Relaxed structures from a DFT study of these cases:
- a Ge dangling bond (backed by two Ge and one O) with added SH near the interface of HfO2 on Ge(001)
- a Ge dangling bond (backed by two Ge and one O) near the interface of HfO2 on Ge(001)

They can include metastable forms and reference structures, such as a clean host or a free molecule. Learned potentials proposed many of the starting structures, and made any amorphous part.

A periodic cell (Ge88H4Hf37O86S), relaxed in r2SCAN:
216
Lattice="11.3521 0 0 0 11.3521 0 -0.0988 -0.4446 27.7928" pbc="T T T"
Ge 11.012 8.815 0.442
Ge 0.444 2.464 0.537
Ge 5.861 7.92 0.535
Ge 2.705 0.015 0.57
Ge 8.691 0.032 0.629
Ge 8.156 5.476 0.554
Ge 5.116 3.243 0.709
Ge 3.341 5.045 0.718
Ge 9.808 7 1.685
Ge 7.058 9.812 1.716
Ge 4.188 1.371 1.958
Ge 10.071 1.419 2.03
Ge 1.504 4.112 2.004
Ge 4.23 6.9 2.033
Ge 1.273 9.923 1.951
Ge 6.912 4.123 2.104
Ge 11.294 5.618 3.183
Ge 8.475 8.426 3.24
Ge 5.66 11.23 3.223
Ge 2.757 8.443 3.273
Ge 8.505 2.766 3.368
Ge 0.008 -0.049 3.499
Ge 2.808 2.69 3.496
Ge 5.642 5.607 3.549
Ge 7.085 1.265 4.709
Ge 9.916 4.239 4.739
Ge 1.363 6.987 4.685
Ge 9.876 9.814 4.749
Ge 4.222 9.857 4.703
Ge 7.097 7.081 4.806
Ge 1.4 1.342 4.926
Ge 4.22 4.137 4.868
Ge 11.317 8.396 6.137
Ge 5.691 2.699 6.174
Ge 11.305 2.809 6.223
Ge 2.77 5.594 6.168
Ge 8.509 5.643 6.192
Ge 5.634 8.47 6.183
Ge 2.85 11.243 6.228
Ge 8.474 11.238 6.167
Ge 4.28 1.322 7.632
Ge 9.876 1.335 7.588
Ge 1.395 4.21 7.635
Ge 7.085 4.167 7.569
Ge 4.195 7.019 7.572
Ge 9.928 7.027 7.632
Ge 1.383 9.803 7.574
Ge 7.07 9.862 7.618
Ge 11.317 -0.11 8.97
Ge 2.844 2.771 9.01
Ge 8.497 2.781 9.015
Ge 5.624 5.58 8.962
Ge 2.775 8.403 9.019
Ge 8.513 8.468 9.037
Ge 5.681 -0.091 9.054
Ge -0.018 5.61 9.05
Ge 1.393 1.316 10.348
Ge 7.1 1.359 10.438
Ge 9.952 4.163 10.448
Ge 7.055 7.004 10.352
Ge 4.211 9.825 10.395
Ge 4.232 4.206 10.467
Ge 1.352 7.034 10.498
Ge 9.941 9.879 10.504
Ge 2.791 -0.084 11.765
Ge 0.024 2.68 11.83
Ge 5.677 2.758 11.849
Ge 8.517 5.653 11.767
Ge 5.611 8.374 11.772
Ge 8.567 0.026 11.893
Ge 2.731 5.574 11.89
Ge -0.01 8.463 11.993
Ge 7.036 9.907 13.07
Ge 4.153 1.36 13.184
Ge 7.28 4.08 13.17
Ge 1.317 4.144 13.315
Ge 4.176 6.975 13.255
Ge 10.036 1.344 13.428
Ge 9.884 6.988 13.36
Ge 1.479 9.925 13.352
Ge 5.877 5.63 14.31
Ge 5.503 -0.18 14.449
Ge 8.169 8.346 14.526
Ge 9.133 3.285 14.639
Ge 10.814 5.096 14.561
Ge 2.617 2.553 14.688
O 6.732 7.223 14.699
Ge 3.182 8.742 14.651
Ge 0.263 0.087 14.898
O 4.389 9.997 15.258
O 1.47 1.351 15.524
H 6.318 0.495 15.566
O 5.83 5.198 16.027
H 11.264 5.354 15.988
O 3.497 2.857 16.151
O 2.575 8.478 16.249
O 7.976 8.798 16.232
O 10.876 10.814 16.335
O 8.758 3.002 16.363
O 2.994 5.651 16.396
O 8.431 5.928 16.654
Hf 6.541 7.12 16.857
O 0.016 7.929 17.014
O 4.916 8.048 17.241
O 4.3 0.566 17.349
O 8.067 0.512 17.43
O 5.757 3.032 17.502
Hf 7.473 4.188 17.458
Hf 1.821 6.929 17.453
Hf 3.952 4.403 17.581
Hf 4.016 9.821 17.598
O 2.071 10.672 17.551
Hf 2.403 1.338 17.699
O 0.239 5.664 17.919
Hf 6.195 1.102 17.953
Hf 0.236 9.736 18.034
O 2.15 3.357 18.133
Hf 8.155 9.844 18.097
O 6.095 10.291 18.096
Hf 9.801 6.742 18.164
Hf 9.713 1.58 18.425
O 5.816 5.617 18.371
O 7.59 7.699 18.512
O 0.474 1.234 18.559
O 9.826 8.66 18.764
O 9.842 10.939 18.802
O 2.748 5.693 18.937
O 1.865 8.365 18.918
O 7.992 2.68 18.964
O 10.431 3.497 18.962
O 8.322 5.227 18.961
Hf 0.859 4.31 19.316
O 3.983 9.911 19.621
O 2.85 1.15 19.75
O 5.742 0.958 19.856
O 4.207 3.778 19.859
Hf 6.775 6.433 19.922
O 10.219 6.246 20.137
O 0.552 10.248 20.066
O 7.737 10.216 20.062
Hf 8.996 3.929 20.462
O 5.968 8.167 20.52
Hf 0.959 0.906 20.633
O 10.03 1.426 20.561
Hf 5.784 10.264 20.654
Hf 2.417 9.15 20.774
Hf 4.407 2.089 20.864
O 1.234 2.922 20.858
Hf 3.375 5.454 20.874
Hf 9.567 10.472 20.898
O 1.185 5.5 21.086
O 7.796 5.352 21.291
O 3.322 7.384 21.349
O 5.331 5.802 21.458
O 9.53 8.645 21.792
O 10.406 3.887 21.91
Hf 10.971 6.844 21.865
O 2.01 10.904 21.997
O 8.025 2.983 22.106
O 4.149 9.567 22.096
O 5.423 0.374 22.23
O 0.9 8.395 22.173
O 10.905 -0.033 22.328
O 8.35 0.166 22.284
O 5.304 3.191 22.419
Hf 5.163 7.777 22.372
O 3.224 1.813 22.49
O 2.984 4.468 22.584
O 6.745 9.345 22.597
Hf 9.672 1.844 22.739
Hf 0.965 3.933 22.672
Hf 6.724 4.527 22.778
O 9.456 6.516 23.148
Hf 3.651 -0.058 23.309
O 6.844 6.709 23.268
O 0.374 2.099 23.441
Hf 8.355 8.289 23.509
Hf 0.603 9.983 23.459
Hf 6.852 -0.074 23.737
O 0.345 5.672 23.688
Hf 3.897 3.257 23.946
O 10.244 9.177 24.283
O 9.609 3.345 24.448
O 5.114 7.863 24.386
O 2.422 9.98 24.375
O 9.043 0.937 24.55
O 5.062 4.833 24.571
O 5.012 10.533 24.638
O 6.559 1.768 24.712
O 1.911 3.764 24.712
O 7.542 4.583 24.695
Hf 9.499 5.396 24.787
O 3.13 1.467 24.927
O 7.884 9.872 24.865
O 2.728 7.266 24.958
O 0.181 -0.031 25.134
Hf 1.173 1.768 25.274
Hf 6.239 6.403 25.285
Hf 1.582 5.808 25.445
O 8.266 7 25.37
Hf 3.807 8.959 25.5
Hf 8.155 2.517 25.591
Hf 9.636 10.631 25.568
O 10.965 5.257 26.269
S 0.814 8.064 26.541
H 10.99 4.315 26.574
O -0.041 2.627 26.723
O 5.147 7.718 26.72
O 8.442 0.595 26.957
O 2.665 5.087 26.956
H 5.496 2.436 27.082
O 8.52 3.915 27.08
O 3.515 9.986 27.238
O 1.557 0.858 27.566
O 6.768 6.087 27.584
O 9.768 9.763 27.564

A periodic cell (Ge88H4Hf37O86S, charge +2), relaxed in HSE06:
216
Lattice="11.3521 0 0 0 11.3521 0 -0.0988 -0.4446 27.7928" pbc="T T T"
Ge 0.377 2.448 0.47
Ge 8.089 5.471 0.492
Ge 5.88 7.968 0.515
Ge 2.762 0.133 0.604
Ge 5.073 3.294 0.626
Ge 10.957 8.774 0.615
Ge 3.292 5.124 0.667
Ge 8.766 11.291 0.664
Ge 9.741 6.917 1.724
Ge 7.081 9.801 1.736
Ge 1.474 4.11 1.922
Ge 10.095 1.396 2.038
Ge 4.235 1.451 1.983
Ge 4.249 6.925 2.008
Ge 1.37 9.954 1.968
Ge 6.901 4.089 2.054
Ge 11.307 5.592 3.176
Ge 5.683 11.253 3.218
Ge 8.502 2.748 3.344
Ge 2.795 8.436 3.298
Ge 8.48 8.426 3.267
Ge 2.789 2.73 3.466
Ge 5.664 5.607 3.503
Ge 0.021 11.289 3.506
Ge 7.098 1.269 4.711
Ge 9.915 4.223 4.719
Ge 1.365 6.984 4.674
Ge 4.252 9.869 4.7
Ge 4.223 4.158 4.835
Ge 7.103 7.059 4.805
Ge 9.896 9.804 4.759
Ge 1.43 1.342 4.908
Ge -0.018 8.386 6.14
Ge 5.689 2.708 6.15
Ge 11.312 2.796 6.2
Ge 2.784 5.603 6.152
Ge 8.523 5.628 6.185
Ge 5.652 8.469 6.174
Ge 2.874 11.246 6.221
Ge 8.493 11.243 6.162
Ge 4.297 1.326 7.622
Ge 9.891 1.336 7.582
Ge 1.409 4.203 7.606
Ge 7.09 4.162 7.556
Ge 4.204 7.024 7.56
Ge 9.941 7.017 7.625
Ge 1.402 9.803 7.564
Ge 7.09 9.86 7.604
Ge 5.633 5.581 8.944
Ge -0.021 -0.113 8.957
Ge 5.7 -0.092 9.037
Ge 2.852 2.77 8.992
Ge 8.507 2.781 9.004
Ge 0.004 5.601 9.032
Ge 2.793 8.405 9.012
Ge 8.527 8.467 9.02
Ge 1.408 1.311 10.332
Ge 7.064 7.008 10.329
Ge 7.117 1.352 10.426
Ge 4.239 4.206 10.445
Ge 9.969 4.162 10.43
Ge 4.233 9.825 10.383
Ge 1.37 7.026 10.485
Ge 9.953 9.875 10.487
Ge 2.809 -0.087 11.748
Ge 8.538 5.669 11.731
Ge 0.036 2.673 11.81
Ge 5.682 2.756 11.817
Ge 5.63 8.373 11.762
Ge 8.582 0.021 11.883
Ge 2.749 5.568 11.883
Ge 0.003 8.459 11.967
Ge 7.293 4.088 13.104
Ge 7.054 9.901 13.066
Ge 4.168 1.362 13.164
Ge 4.2 6.971 13.245
Ge 1.328 4.131 13.298
Ge 9.898 6.995 13.337
Ge 1.489 9.917 13.323
Ge 10.051 1.341 13.411
Ge 5.923 5.636 14.285
Ge 5.499 -0.195 14.429
Ge 10.811 5.085 14.523
Ge 8.202 8.358 14.533
Ge 9.113 3.286 14.581
Ge 3.175 8.723 14.636
Ge 2.624 2.535 14.673
O 6.78 7.218 14.687
Ge 0.279 0.072 14.876
O 4.357 10.004 15.223
O 1.492 1.323 15.508
H 6.316 0.457 15.562
H 11.255 5.346 15.948
O 5.882 5.187 15.997
O 3.495 2.837 16.142
O 2.567 8.448 16.237
O 8.012 8.801 16.246
O 8.672 3.018 16.279
O 10.915 10.756 16.298
O 2.995 5.633 16.386
O 8.461 5.946 16.671
Hf 6.575 7.111 16.829
O -0.032 7.902 17.037
O 4.971 8.092 17.156
O 4.317 0.53 17.327
Hf 7.471 4.183 17.433
Hf 1.802 6.893 17.431
O 8.063 0.493 17.495
O 5.757 3.03 17.517
Hf 4.006 9.808 17.546
Hf 3.956 4.396 17.563
O 2.073 10.646 17.553
Hf 2.413 1.315 17.669
Hf 6.192 1.106 17.948
O 0.225 5.638 17.92
Hf 0.237 9.705 18.012
O 2.192 3.323 18.136
Hf 8.156 9.812 18.143
Hf 9.801 6.725 18.189
O 6.098 10.28 18.24
O 5.796 5.632 18.341
Hf 9.718 1.54 18.508
O 7.585 7.709 18.516
O 0.496 1.203 18.56
O 9.868 10.878 18.779
O 8.282 5.255 18.946
O 2.758 5.67 18.922
O 1.837 8.317 18.897
O 9.851 8.613 18.91
O 8.034 2.711 18.965
O 10.443 3.451 18.977
Hf 0.877 4.278 19.283
O 3.94 9.863 19.568
O 2.883 1.125 19.739
O 5.745 0.98 19.85
O 4.229 3.779 19.9
Hf 6.74 6.443 19.902
O 0.555 10.205 20.067
O 7.782 10.174 20.128
O 10.216 6.074 20.181
Hf 9.033 4.037 20.43
O 5.936 8.161 20.517
Hf 5.762 10.237 20.531
Hf 1.004 0.857 20.609
O 10.12 1.298 20.597
Hf 2.406 9.089 20.723
O 1.243 2.87 20.815
Hf 4.416 2.088 20.87
Hf 3.359 5.427 20.876
Hf 9.664 10.319 20.886
O 1.211 5.417 21.04
O 7.82 5.461 21.305
O 3.323 7.36 21.338
O 5.332 5.783 21.471
O 10.42 3.841 21.91
Hf 10.927 6.733 21.932
O 9.525 8.511 21.89
O 8.027 3.022 21.997
O 4.177 9.579 22.026
O 2.004 10.821 22.006
O 0.892 8.283 22.129
O 5.432 0.353 22.206
O 8.391 0.177 22.291
O 10.887 -0.254 22.392
O 3.181 1.763 22.438
Hf 5.125 7.783 22.384
O 5.302 3.155 22.541
Hf 0.974 3.837 22.597
O 2.986 4.417 22.605
Hf 9.656 1.83 22.701
Hf 6.756 4.506 22.706
O 6.73 9.257 22.702
Hf 3.644 -0.08 23.208
O 9.477 6.394 23.349
O 0.341 2.002 23.39
O 6.686 6.746 23.365
O 0.563 5.656 23.539
Hf 0.647 9.817 23.454
Hf 6.922 -0.129 23.622
Hf 8.347 8.181 23.608
Hf 3.839 3.226 23.986
O 2.554 9.838 24.347
O 9.444 3.361 24.408
O 4.53 7.596 24.37
O 10.351 8.983 24.427
O 9.385 0.893 24.594
O 5.104 10.585 24.626
O 7.265 4.639 24.657
O 6.833 1.599 24.757
O 1.801 3.629 24.756
O 7.989 9.882 24.823
O 3.09 1.376 24.871
O 4.746 4.75 24.899
Hf 9.211 5.343 25.037
O 0.342 -0.26 25.164
Hf 1.109 1.618 25.231
Hf 6.006 6.317 25.277
Hf 1.234 5.491 25.444
O 8.062 7.016 25.45
Hf 4.066 9.237 25.522
O 1.499 7.589 25.569
Hf 9.737 10.532 25.564
Hf 8.372 2.282 25.701
O 10.852 5.543 26.206
O 11.109 2.365 26.628
O 5.236 7.871 26.679
O 8.506 4.059 26.915
S 1.301 8.324 26.924
O 8.55 0.47 26.977
H 5.462 2.423 27.023
O 2.511 5.365 27.004
O 3.599 10.14 27.254
O 1.576 0.891 27.57
O 6.659 6.063 27.598
O 9.859 9.646 27.588
H 1.936 7.479 27.785

A periodic cell (Ge88H4Hf37O86S, charge +2), relaxed in HSE06:
216
Lattice="11.3521 0 0 0 11.3521 0 -0.0988 -0.4446 27.7928" pbc="T T T"
Ge 0.46 2.478 0.5
Ge 8.176 5.519 0.516
Ge 5.936 7.983 0.503
Ge 8.799 0.014 0.65
Ge 11.088 8.883 0.609
Ge 2.764 0.096 0.653
Ge 5.197 3.26 0.688
Ge 3.405 5.035 0.68
Ge 9.855 6.982 1.691
Ge 7.157 9.812 1.728
Ge 4.307 1.405 1.981
Ge 10.149 1.429 2.044
Ge 1.557 4.11 1.959
Ge 4.285 6.926 1.965
Ge 7.002 4.118 2.085
Ge 1.411 9.968 2.052
Ge 0.013 5.604 3.176
Ge 5.743 11.224 3.233
Ge 2.844 8.411 3.309
Ge 8.551 8.435 3.259
Ge 8.568 2.757 3.373
Ge 0.044 -0.04 3.541
Ge 2.857 2.7 3.476
Ge 5.703 5.626 3.491
Ge 7.142 1.271 4.719
Ge 9.975 4.237 4.735
Ge 1.409 6.979 4.693
Ge 4.297 9.854 4.711
Ge 4.279 4.155 4.831
Ge 7.152 7.069 4.795
Ge 9.927 9.815 4.781
Ge 1.473 1.349 4.931
Ge 0.017 8.389 6.149
Ge 5.731 2.708 6.159
Ge 0.009 2.807 6.221
Ge 2.826 5.588 6.159
Ge 8.56 5.633 6.187
Ge 5.698 8.461 6.185
Ge 2.911 11.237 6.229
Ge 8.52 11.244 6.183
Ge 4.33 1.325 7.627
Ge 9.927 1.338 7.591
Ge 1.449 4.207 7.631
Ge 7.129 4.162 7.563
Ge 4.243 7.014 7.566
Ge 9.971 7.021 7.633
Ge 1.435 9.8 7.576
Ge 7.118 9.858 7.624
Ge 0.006 -0.117 8.967
Ge 2.884 2.762 9.008
Ge 8.536 2.777 9.014
Ge 0.027 5.601 9.042
Ge 5.665 5.571 8.956
Ge 2.822 8.394 9.017
Ge 8.553 8.46 9.037
Ge 5.722 -0.094 9.05
Ge 1.428 1.31 10.344
Ge 7.088 6.998 10.347
Ge 7.139 1.351 10.437
Ge 9.99 4.161 10.441
Ge 4.253 9.819 10.39
Ge 4.269 4.198 10.462
Ge 1.39 7.024 10.493
Ge 9.974 9.873 10.501
Ge 2.823 -0.097 11.753
Ge 0.049 2.67 11.82
Ge 5.708 2.747 11.842
Ge 8.552 5.651 11.756
Ge 5.646 8.365 11.771
Ge 8.595 0.014 11.895
Ge 2.764 5.56 11.886
Ge 0.016 8.45 11.979
Ge 7.312 4.075 13.148
Ge 7.063 9.894 13.079
Ge 4.178 1.349 13.172
Ge 4.208 6.964 13.248
Ge 1.339 4.128 13.305
Ge 1.498 9.911 13.328
Ge 10.057 1.341 13.42
Ge 9.908 6.985 13.355
Ge 5.918 5.626 14.301
Ge 5.5 -0.211 14.444
Ge 10.83 5.08 14.544
Ge 8.197 8.341 14.544
Ge 9.137 3.276 14.634
Ge 3.176 8.713 14.639
Ge 2.626 2.525 14.67
O 6.773 7.207 14.706
Ge 0.274 0.062 14.871
O 4.362 9.983 15.238
O 1.484 1.316 15.503
H 6.311 0.445 15.578
O 5.854 5.185 16.015
H 11.277 5.349 15.967
O 3.483 2.831 16.145
O 2.548 8.447 16.235
O 8.722 3.003 16.347
O 7.994 8.789 16.255
O 10.891 10.755 16.289
O 2.968 5.629 16.383
O 8.437 5.931 16.695
Hf 6.547 7.104 16.849
O -0.053 7.905 17.045
O 4.932 8.065 17.184
O 4.274 0.52 17.322
Hf 1.784 6.893 17.433
O 8.014 0.499 17.478
O 5.746 3.019 17.508
Hf 7.459 4.177 17.462
Hf 3.935 4.389 17.558
Hf 3.971 9.792 17.556
O 2.038 10.643 17.552
Hf 2.375 1.313 17.654
Hf 6.142 1.089 17.939
O 0.205 5.651 17.941
Hf 0.203 9.711 18.007
O 2.152 3.323 18.118
Hf 8.119 9.819 18.125
Hf 9.777 6.733 18.204
O 6.059 10.267 18.215
O 5.787 5.618 18.363
O 0.45 1.215 18.544
Hf 9.667 1.573 18.467
O 7.561 7.703 18.53
O 9.821 10.906 18.77
O 2.739 5.669 18.913
O 1.828 8.32 18.898
O 9.813 8.636 18.894
O 7.998 2.72 18.988
O 10.412 3.477 18.972
O 8.265 5.253 18.979
Hf 0.854 4.273 19.283
O 3.916 9.868 19.585
O 2.83 1.117 19.723
O 5.708 0.959 19.848
O 4.195 3.768 19.852
Hf 6.73 6.43 19.925
O 0.517 10.203 20.058
O 7.733 10.17 20.108
O 10.188 6.111 20.192
Hf 9.014 4.025 20.459
O 5.91 8.145 20.535
Hf 0.94 0.861 20.578
O 10.042 1.37 20.563
Hf 5.73 10.22 20.553
Hf 2.381 9.084 20.731
Hf 4.369 2.075 20.828
O 1.219 2.867 20.829
Hf 3.353 5.423 20.858
Hf 9.598 10.325 20.86
O 1.2 5.428 21.04
O 7.782 5.422 21.346
O 3.293 7.35 21.348
O 5.311 5.779 21.49
O 9.489 8.523 21.845
O 10.419 3.897 21.92
Hf 10.943 6.741 21.927
O 4.136 9.541 22.048
O 1.975 10.834 22.001
O 8.034 3.011 22.07
O 0.851 8.329 22.145
O 5.405 0.302 22.218
O 10.868 -0.13 22.307
O 8.359 0.128 22.286
O 3.203 1.727 22.447
O 5.316 3.117 22.431
Hf 5.108 7.756 22.405
O 3.005 4.359 22.545
Hf 0.976 3.863 22.607
Hf 9.658 1.826 22.672
O 6.705 9.239 22.717
Hf 6.71 4.49 22.764
Hf 3.621 -0.129 23.235
O 0.319 2.039 23.409
O 9.535 6.444 23.37
O 6.709 6.718 23.394
Hf 0.577 9.917 23.402
Hf 6.882 -0.108 23.645
O 0.665 5.716 23.573
Hf 8.352 8.226 23.6
Hf 3.887 3.155 23.916
O 10.206 9.156 24.296
O 2.449 9.777 24.346
O 9.551 3.409 24.448
O 4.496 7.495 24.378
O 9.145 0.974 24.547
O 5.027 10.491 24.645
O 6.634 1.682 24.693
O 1.863 3.634 24.683
O 7.391 4.542 24.731
O 4.931 4.717 24.65
O 3.096 1.348 24.872
O 7.887 9.893 24.879
O 0.234 -0.155 25.12
Hf 9.354 5.379 25.06
Hf 1.13 1.674 25.23
Hf 6.08 6.302 25.289
O 8.113 6.994 25.449
Hf 1.44 5.498 25.45
Hf 3.97 9.106 25.53
Hf 9.615 10.665 25.541
Hf 8.18 2.501 25.575
O 2.027 7.506 26.147
O 11.039 5.662 26.185
S 0.728 8.378 26.303
H 1.285 9.582 26.579
O -0.071 2.488 26.663
O 5.315 7.878 26.652
O 8.619 4.118 26.94
O 2.745 4.977 26.879
O 8.506 0.556 26.974
H 5.566 2.423 27.063
O 3.338 9.971 27.224
O 1.578 0.835 27.614
O 6.706 6.059 27.605
O 9.93 9.743 27.564

A periodic cell (Ge88H4Hf37O86S, charge +1, net moment 1 μB), relaxed in HSE06:
216
Lattice="11.3521 0 0 0 11.3521 0 -0.0988 -0.4446 27.7928" pbc="T T T"
Ge 0.406 2.453 0.486
Ge 8.119 5.491 0.506
Ge 5.868 7.965 0.501
Ge 2.726 0.062 0.601
Ge 10.953 8.839 0.64
Ge 8.724 -0.007 0.663
Ge 5.092 3.252 0.689
Ge 3.302 5.045 0.71
Ge 9.744 6.973 1.735
Ge 7.063 9.809 1.734
Ge 4.203 1.395 1.985
Ge 10.089 1.416 2.043
Ge 1.466 4.096 1.976
Ge 4.225 6.921 1.986
Ge 1.319 9.974 2.027
Ge 6.921 4.106 2.067
Ge 11.283 5.605 3.185
Ge 5.666 11.236 3.233
Ge 2.773 8.432 3.297
Ge 8.452 8.43 3.279
Ge 8.503 2.759 3.36
Ge -0.004 -0.029 3.548
Ge 2.78 2.697 3.488
Ge 5.649 5.617 3.497
Ge 7.087 1.269 4.711
Ge 9.905 4.235 4.737
Ge 1.353 6.981 4.682
Ge 4.231 9.859 4.711
Ge 4.218 4.151 4.829
Ge 7.075 7.069 4.816
Ge 9.872 9.811 4.768
Ge 1.408 1.354 4.953
Ge 11.317 8.39 6.141
Ge 5.681 2.709 6.153
Ge 11.297 2.817 6.229
Ge 2.773 5.595 6.152
Ge 8.502 5.636 6.192
Ge 5.628 8.468 6.192
Ge 2.856 11.24 6.235
Ge 8.473 11.246 6.174
Ge 4.285 1.328 7.625
Ge 9.875 1.338 7.591
Ge 1.4 4.215 7.626
Ge 7.077 4.162 7.563
Ge 4.186 7.017 7.569
Ge 9.926 7.022 7.629
Ge 1.384 9.799 7.574
Ge 7.07 9.863 7.614
Ge 5.684 -0.089 9.046
Ge 11.316 -0.112 8.963
Ge 2.841 2.77 8.999
Ge 8.492 2.782 9.012
Ge -0.012 5.61 9.043
Ge 5.619 5.578 8.951
Ge 2.774 8.399 9.019
Ge 8.514 8.47 9.027
Ge 1.395 1.312 10.336
Ge 7.053 7.007 10.332
Ge 7.103 1.354 10.433
Ge 9.956 4.163 10.437
Ge 4.216 9.823 10.385
Ge 4.226 4.205 10.453
Ge 1.353 7.03 10.498
Ge 9.941 9.876 10.494
Ge 8.523 5.667 11.738
Ge 2.794 -0.089 11.75
Ge 0.025 2.674 11.815
Ge 5.669 2.756 11.825
Ge 5.617 8.372 11.76
Ge 8.571 0.023 11.887
Ge 2.734 5.567 11.887
Ge -0.01 8.462 11.979
Ge 7.278 4.088 13.114
Ge 7.042 9.9 13.062
Ge 4.153 1.359 13.165
Ge 4.188 6.97 13.242
Ge 1.316 4.132 13.305
Ge 9.885 6.994 13.343
Ge 1.477 9.92 13.332
Ge 10.04 1.34 13.416
Ge 5.902 5.635 14.289
Ge 5.494 -0.193 14.427
Ge 10.799 5.085 14.53
Ge 8.185 8.355 14.53
Ge 9.103 3.286 14.585
Ge 3.173 8.725 14.632
Ge 2.613 2.534 14.673
O 6.766 7.214 14.687
Ge 0.268 0.074 14.887
O 4.363 9.996 15.22
O 1.479 1.328 15.509
H 6.318 0.462 15.552
O 5.856 5.189 15.999
H 11.245 5.341 15.957
O 3.505 2.836 16.125
O 2.573 8.448 16.232
O 7.996 8.802 16.238
O 8.672 3.012 16.28
O 10.901 10.758 16.306
O 2.989 5.628 16.365
O 8.454 5.934 16.665
Hf 6.571 7.106 16.834
O -0.014 7.897 17.026
O 4.962 8.076 17.168
O 4.314 0.526 17.319
Hf 7.473 4.177 17.447
Hf 1.811 6.892 17.427
O 8.06 0.491 17.487
O 5.76 3.022 17.501
Hf 3.961 4.393 17.545
Hf 4.005 9.802 17.548
O 2.07 10.642 17.543
Hf 2.412 1.307 17.682
Hf 6.189 1.098 17.945
O 0.237 5.633 17.914
Hf 0.235 9.699 18.021
O 2.192 3.322 18.114
Hf 8.157 9.81 18.139
Hf 9.81 6.714 18.185
O 6.094 10.277 18.217
O 5.82 5.62 18.342
Hf 9.713 1.542 18.504
O 7.59 7.704 18.508
O 0.489 1.202 18.555
O 9.856 10.882 18.796
O 8.303 5.251 18.95
O 2.778 5.668 18.897
O 1.842 8.319 18.895
O 9.844 8.611 18.86
O 8.028 2.713 18.959
O 10.446 3.458 18.963
Hf 0.886 4.267 19.277
O 3.942 9.868 19.565
O 2.876 1.126 19.732
O 5.739 0.974 19.846
O 4.233 3.769 19.868
Hf 6.763 6.435 19.905
O 0.551 10.205 20.062
O 7.766 10.176 20.118
O 10.228 6.105 20.176
Hf 9.052 4.028 20.443
O 5.96 8.162 20.504
Hf 5.751 10.238 20.538
Hf 0.991 0.854 20.611
O 10.079 1.333 20.581
Hf 2.412 9.09 20.734
O 1.238 2.866 20.816
Hf 4.418 2.091 20.868
Hf 3.383 5.43 20.851
Hf 9.621 10.364 20.908
O 1.232 5.426 21.009
O 7.837 5.444 21.307
O 3.341 7.357 21.33
O 5.355 5.781 21.454
O 10.436 3.872 21.913
Hf 10.972 6.747 21.927
O 9.552 8.557 21.902
O 8.046 3.014 22.009
O 4.182 9.559 22.024
O 2.02 10.838 21.975
O 0.904 8.32 22.133
O 5.447 0.324 22.209
O 8.382 0.15 22.311
O 10.903 -0.151 22.357
O 3.21 1.753 22.448
Hf 5.163 7.767 22.375
O 5.328 3.15 22.499
O 3.023 4.393 22.547
Hf 0.999 3.868 22.601
Hf 9.665 1.834 22.72
Hf 6.77 4.499 22.721
O 6.755 9.227 22.713
Hf 3.655 -0.1 23.234
O 9.531 6.413 23.347
O 0.34 2.05 23.413
O 6.748 6.704 23.354
Hf 0.623 9.883 23.435
O 0.637 5.702 23.503
Hf 8.38 8.181 23.622
Hf 6.891 -0.17 23.664
Hf 3.866 3.213 23.965
O 4.622 7.555 24.332
O 2.477 9.9 24.318
O 9.467 3.347 24.407
O 10.366 9.033 24.437
O 9.266 0.912 24.592
O 5.039 10.467 24.617
O 6.716 1.599 24.741
O 1.854 3.681 24.694
O 7.32 4.568 24.683
O 4.813 4.747 24.828
O 3.113 1.404 24.887
O 7.991 9.863 24.856
Hf 9.295 5.335 25.032
O 0.289 -0.161 25.13
Hf 1.134 1.683 25.239
Hf 6.059 6.305 25.275
Hf 1.394 5.594 25.419
O 8.107 6.987 25.447
O 2.257 7.495 25.505
Hf 3.899 9.073 25.508
Hf 8.252 2.355 25.649
Hf 9.723 10.582 25.587
O 10.952 5.552 26.106
O 11.185 2.424 26.651
O 5.239 7.836 26.658
S 1.116 8.153 26.782
O 8.549 4.08 26.93
O 8.504 0.541 26.982
O 2.538 5.081 26.986
H 5.463 2.406 27.071
O 3.515 10.019 27.257
O 1.576 0.865 27.591
O 6.674 6.063 27.608
O 9.814 9.709 27.609
H 1.914 7.691 27.757
